DFT results

Q: What does r2SCAN+rVV10 give for C₂₁H₁₄N₂O₂ [P-1, no. 2]?
A: The hole mass (at 2° from b) is 2.2 m_e, the hole mass (at 17° from [1−11]) is 6.3 m_e and the hole mass (at 24° from [10−1]) is 13 m_e.

Task: estimate the r2SCAN result for SiC₃H₉Cl [P2₁/m, no. 11].
Answer: r2SCAN gap without the coupling 6.48 eV

Q: What does r2SCAN give for La₃Rh₂Ga₄ [C2/m, no. 12]?
A: The mean Bader basin volume (La) is 23.5 Å³, the mean Bader basin volume (Rh) is 22.4 Å³ and the mean Bader basin volume (Ga) is 21.5 Å³.

Q: What does r2SCAN give for Hf₄MoIr₃ [I4/mmm, no. 139]?
A: The volume is 17.4 Å³ per atom.

Task: estimate the r2SCAN result for SrAuIn₄ [Cmcm, no. 63].
Answer: states at the Fermi level per eV per atom of its element (Sr 4d) 0.26, states at the Fermi level per eV per atom of its element (Au 5d) 0.058, states at the Fermi level per eV per atom of its element (In 5s) 0.078 and states at the Fermi level per eV per atom of its element (In 5p) 0.22

Q: What does r2SCAN give for Sc₆PS₅ [C2/m, no. 12]?
A: The permittivity at 633 nm (ε1) is -3.6 and the permittivity at 633 nm (ε2) is 2.3.

Task: estimate the r2SCAN result for LaScGe₂O₇ [C2, no. 5].
Answer: elastic constant (C44) 56.6 GPa, elastic constant (C55) 72.3 GPa, elastic constant (C66) 46.4 GPa, elastic constant (C15) -1.5 GPa, elastic constant (C25) 39.2 GPa and elastic constant (C35) 18.8 GPa

Task: estimate the r2SCAN+rVV10 result for C₁₄H₂₆Cl₈Cu₂N₄O₂ [P-1, no. 2].
Answer: mean Bader charge (N) -1.23 e, mean Bader charge (H) 0.29 e, mean Bader charge (Cu) 1.07 e, mean Bader charge (C) 0.22 e, mean Bader charge (O) -1.21 e and mean Bader charge (Cl) -0.68 e